TaZrF₆ (space group No. 139) was studied in MACE-MPA-0 (machine-learned potential), where its highest zone-centre vibration of the computed cell equals 367.3 cm⁻¹. Within MACE-MPA-0 (machine-learned potential), LaBiAl2O6 (space group P4/nbm) is found to have a highest zone-centre vibration of the computed cell of 711.2 cm⁻¹ and an energy relative to the I-42m order of 1.106 meV/atom.